DFT results

B3 (zinc blende) Al₀.₇₅Sc₀.₂₅N substitutionally doped with 8.33 cation% Hf and 8.33 anion% C (zero pressure, one Al₃₂Sc₁₂Hf₄C₄N₄₄ SQS) was studied in HSE06 on r²SCAN+rVV10 geometries (remark: not checked against measurements), where its highest occupied level relative to that of the wurtzite phase, aligned at the anions equals -0.15 eV and its CBM relative to wurtzite CBM (aligned at the anions) equals -0.79 eV.
the gas-phase reaction Mo(EtCp)2H2 + H2 → Mo(EtCp)H3 + EtCpH was studied in transition-state theory on ωB97M(2)//PBE0-D3(BJ) (remark: not checked against measurements; the saddle lies below the separated products; far from the other functionals; a ground state's spin is unsure; the products need a change of spin; oxidative addition wasn't searched), where its decadic logarithm of the rate per molecule (s⁻¹) at T = 200 °C with 100 Pa of the co-reactant equals -28.6, its decadic logarithm of the rate per molecule (s⁻¹) at T = 300 °C with 100 Pa of the co-reactant equals -22.8 and its decadic logarithm of the rate per molecule (s⁻¹) at T = 400 °C with 100 Pa of the co-reactant equals -18.8.
Within r²SCAN+rVV10, rock-salt MgO ((001) film clamped to the lattice of NbN, space group I4/mmm) (remark: not checked against measurements) is found to have an average bond length d_av of Mg of 2.130 Å, a minimum bond length around Mg of 2.038 Å, an ECoN(Mg) of 5.7, a greatest distance of any Mg atom from its ideal site of 0.00 Å and a greatest distance of any O atom from its ideal site of 0.00 Å.
Within r²SCAN+rVV10, HCl adsorption on clean Ia-3 In₂O₃(111) (coverage 0.56 per nm², reacted: split into Cl (on In) and H (on O), 1 Cl-H bond opened) (remark: not checked against measurements; other products may be lower) is found to have an E_ads for reactive adsorption from the gas phase (negative if exothermic) of -2.81 eV.
Within r²SCAN ΔSCF on r²SCAN+rVV10 geometries, a Cl atom (bonded to Al of the surface) of reacted Si2Cl6 (split into Cl5Si2 (on Al and O) and Cl (on Al)) on bare α-Al2O3(0001) (coverage 0.73 per nm²) (remark: not checked against measurements; other products may be lower) is found to have a ΔBE(Cl 2p3/2) vs. Cl bonded to Si in Si₂Cl₆(g) of -2.83 eV, an initial-state contribution to the chlorine 2p3/2 chemical shift from chlorine bonded to silicon in Si₂Cl₆ vapour of -1.84 eV and a final-state contribution to the Cl 2p3/2 core-level shift relative to Cl bonded to Si in gas-phase Si₂Cl₆ of -0.99 eV.
Interstitial N in wurtzite GaN [P63mc] (charge -1, Cs symmetry, local vibrational mode: the 3rd highest of 5) was studied in PBEsol at r²SCAN's lattice, where its harmonic vibrational wavenumber equals 834 1/cm.
Within RPBE//r²SCAN+rVV10, the reaction Sn* + F* + Hacac(g) → Sn(acac)* + HF(g) at a top Sn atom (originally bonded to 6 F) on SnF₄(001) facet (1.65 nm^2 surface supercell) (remark: not checked against measurements) is found to have an energy change on ligand uptake of 0.18 eV.
An In atom (with a share of the trapped electrons; neighbours O at 2.17, 2.17, 2.37, 2.47 and 2.56 Å; nearest metal In at 2.79 Å; 3.9 Å from the defect) at an O vacancy holding one H (charge -1; as H on metal; the missing O was bonded to 1 In, 1 Ga and 1 Zn; nearest metals Ga at 1.9 Å, Zn at 1.9 Å, In at 2.2 Å, In at 3.5 Å and Ga at 3.5 Å) in amorphous indium gallium zinc oxide with an atomic ratio of In:Ga:Zn = 2:1:2 was studied in HSE06 on r²SCAN geometries (remark: such values missed their lab check, which had only other elements; a learned potential made the glass; it may ionize in a larger cell; metals trap two of the electrons, and in HSE06 such forms are almost never as stable as charge +1), where its ¹¹⁵In quadrupolar coupling constant C_Q equals -369 MHz and its η_Q equals 0.59.
Within r²SCAN+rVV10, a free-standing (111) film of 5 cation layers cut from polar orthorhombic (Pca21) HfO2 (polar axis c, at +1.5% biaxial strain, bare) (remark: not checked against measurements) is found to have an interlayer spacing between cation layers 1 and 2 (numbered from the positively polarized surface) of 2.890 Å, an interlayer spacing between cation layers 2 and 3 (numbered from the positively polarized surface) of 2.917 Å, an interlayer spacing between cation layers 3 and 4 (numbered from the positively polarized surface) of 2.912 Å and an interlayer spacing between cation layers 4 and 5 (numbered from the positively polarized surface) of 2.897 Å.
An In atom (neighbours O at 2.11, 2.13, 2.14, 2.15 and 2.24 Å; nearest metal Zn at 3.23 Å; 5.23 Å from the defect) at an O vacancy (charge +1; the missing O was bonded to 2 Ga and 2 Zn; nearest metals Ga at 1.9 Å, Zn at 2.4 Å, Zn at 2.4 Å, Ga at 2.7 Å and Ga at 3.5 Å) in amorphous indium gallium zinc oxide with an atomic ratio of In:Ga:Zn = 1:3:6 was studied in r2SCAN meta-GGA (remark: a learned potential made the glass; this form is never the stable one in HSE06), where its s contribution to the local spin moment in the PAW sphere equals 0.001 electrons, its p-orbital spin population in the atom's PAW sphere equals 0.000 electrons and its atomic d spin population ρ_d within the PAW radius equals 0.000 electrons.
the reaction RhCp(CO)2* → Rh(cyclo[CCHCHCHCH])(CO)2* + H* on Rh(111) precovered with 5.1 O per nm² (1.57 nm² cell) was studied in harmonic transition-state theory on r²SCAN+rVV10//rev-vdW-DF2 (remark: the same calculation in rev-vdW-DF2 missed its lab check on clean surfaces' barriers; the slab's lower magnetic state isn't used; may be too fast, as any rise to the separated fragments isn't counted), where its log10 of the forward rate coefficient in s⁻¹ at 200 °C equals 1.6, its log10 of the forward rate coefficient in s⁻¹ at 300 °C equals 3.5, its log10 of the forward rate coefficient in s⁻¹ at 400 °C equals 4.9 and its common logarithm of the reaction probability per surface collision from the gas phase at 300 °C, layer blocking not included equals 0.0.
Within HSE06 hybrid DFT, Ge on Si's site next to N on Si's site in diamond cubic Si [Fd-3m] (charge 0, spin 1/2, about C3v symmetry, nucleus: N with 3 Si at 1.84 Å, part of the defect, 3.09 Å from the atom with the most spin) (remark: sensitive to the k-mesh) is found to have a ¹⁴N HFC principal value A_ii (lowest in magnitude) of 35.1 MHz, a nitrogen-14 hyperfine interaction tensor eigenvalue with the middle absolute value of 35.1 MHz, a largest-magnitude principal value of the ¹⁴N hyperfine tensor of 42.1 MHz and a core contribution to A_iso(¹⁴N) of -1.66 MHz.
*BH₃ → *BH₂ + *H over Mo(110) was studied in r²SCAN+rVV10//rev-vdW-DF2 (remark: not checked against measurements), where its reaction energy at infinite separation of the adsorbed species equals -0.29 eV.
V_O near the a-HfO₂/a-SiO₂ interface (1.2 Å into the amorphous HfO2 from interface 1, total charge +2, reaction: H in the O vacancy + H on a nearby anion → the vacancy + H2) was studied in HSE06 hybrid DFT (remark: one path at one site in one model; an end point may not be fully relaxed; may include a change elsewhere in the stack; not checked against measurements), where its reverse activation energy equals 0.89 eV.
Within HSE06 (partly with r²SCAN force constants) + T-matrix and Boltzmann transport, Nb on C's site in C [Fd-3m] (charge -1, 2 unpaired electrons, no free-carrier scattering) (remark: the same calculation in r2SCAN missed its lab check on dopants that give free carriers; leaves out scattering by the defect's spin or reorientation; from a small supercell, whose images affect the defect strongly) is found to have a concentration of defects at which the phonon thermal conductivity at room temperature falls by 10% of 1.3e+18 cm⁻³ and a concentration of defects at which the phonon thermal conductivity at room temperature falls by 50% of 1.7e+19 cm⁻³.
Within B2GP-PLYP-D3(BJ)//ωB97X-D3(BJ), the gas-phase dissociative ionization e⁻ + SnMe3(tBu) → SnMe3⁺ + tBu + 2 e⁻ (remark: not checked against measurements) is found to have a 0 K thermochemical threshold energy of 8.90 eV.
Within HSE06-D3(BJ)//r²SCAN+rVV10, the reaction AlH* + F* + SiH4(g) → AlH2* + SiH3F(g) at the added Al atom (originally bonded to 5 F) on α-AlF3(01-12) with one added AlF3 unit (1.92 nm² cell) (remark: not checked against measurements; a state may be metastable) is found to have an energy change on ligand uptake of 1.07 eV.
an O vacancy near the interface of amorphous ZrO2 on amorphous SiO2 (0.3 Å into the amorphous ZrO2 from interface 1, at a site bonded to 1 Si + 1 Zr) was studied in r2SCAN meta-GGA (remark: one site in one model; shallow levels aren't counted; a lower structure may be missing), where its stable charge state at the VBM of amorphous ZrO₂ equals 2 e and its stable charge state at the CBM of amorphous ZrO₂ equals 0.00 e.
An In atom (bonded to 6 O; 3.52 Å from the defect) at an O vacancy holding one H (charge -1; as H on metal; the missing O was bonded to 2 In and 2 Zn; nearest metals Zn at 1.6 Å, In at 1.9 Å, Zn at 2.3 Å, In at 2.8 Å and Zn at 3.5 Å) in amorphous indium gallium zinc oxide with an atomic ratio of In:Ga:Zn = 1:1:2 was studied in r2SCAN meta-GGA (remark: not checked against measurements; a learned potential made the glass; metals trap two of the electrons, and in HSE06 such forms are almost never as stable as charge +1; without the cell's charged background, about 0.2 eV higher per unit of positive charge; with the core hole its sign may differ), where its In 1s binding energy shift in the initial-state approximation, relative to the In mean in the pristine film equals 0.12 eV and its initial-state contribution to the In 1s binding energy shift, referenced to the same atom with no defect present equals 0.13 eV.
Within transition-state theory on optB88-vdW//r²SCAN+rVV10, tetrakis(dimethylamido)hafnium adsorbed on a full inhibitor layer of butylphosphonic acid (bound by BuPO3H2 → PC4H10O3* + ½ H2; 5.4 per nm²) on bare Cu(111) (1.48 nm² cell) (remark: not checked against measurements; with estimated vibrations) is found to have a log10[k_des,mol (s⁻¹)] at 150 °C of 11.5 and a log10[k_des,mol (s⁻¹)] at 250 °C of 13.0.
The As_O defect in zeta-niobium pentoxide (8f position, CN = 2 (Nb), average neighbour distance 1.94 Å) was studied in r²SCAN with HSE06 band edges (remark: the host's gap is unsure; this method missed its lab check), where its (+3/-1) transition level above the valence band equals 3.52 eV and its (+3/-1) transition level below the conduction band equals 0.54 eV.
Within B3LYP-D4/C-PCM, the intermediate in the aqueous cleavage of the Si-N bond of Si(OH)3-N(SiH3)2 (a cluster model of silicon nitride) by H2SO4 (3 further explicit waters, etchant at 1 mol/L, its parts already together, associative path; at this point: adduct) is found to have a Si–N_LG distance (LG: leaving group) of 1.986 Å.
Within r²SCAN+rVV10//rev-vdW-DF2, SiH₃ on CsCl-type RuSi(110) with mixed Ru/Si termination (cell cross-section 0.97 nm^2) (remark: not checked against measurements) is found to have an integral formation energy per adsorbate at 1.0 nm⁻², SiH₄(g)/H₂(g) references of -1.46 eV, an integral formation energy per adsorbate at 2.1 nm⁻², SiH₄(g)/H₂(g) references of -1.45 eV, an integral formation energy per adsorbate at 3.1 nm⁻², SiH₄(g)/H₂(g) references of -1.44 eV, an integral formation energy per adsorbate at 4.1 nm⁻², SiH₄(g)/H₂(g) references of -1.45 eV, an integral formation energy per adsorbate at 5.1 nm⁻², SiH₄(g)/H₂(g) references of -1.27 eV and an integral formation energy per adsorbate at 6.2 nm⁻², SiH₄(g)/H₂(g) references of -1.16 eV.
The reaction O-[C3H9Si]* + Zr(NMe2)4 → O-Zr(NMe2)3* + [C3H9Si]NMe2 (Zr(NMe2)4 = tetrakis(dimethylamido)zirconium) at a full inhibitor layer of (dimethylamino)trimethylsilane (bound by SiMe3(NMe2) + H* → SiC3H9* + C2H7N; 3.0 per nm²) on hydroxylated monoclinic ZrO2(-111), with 4.5 bridging OH per nm² (1.33 nm² cell, gas at 10 Pa) was studied in transition-state theory on ωB97M-V//r²SCAN+rVV10 (remark: not checked against measurements; a higher saddle may lie on the way; from a constrained structure, not a true saddle; with estimated vibrations), where its log10 of the surface reaction rate constant relative to the adsorbed state, k in s⁻¹, T = 250 °C equals -26.9.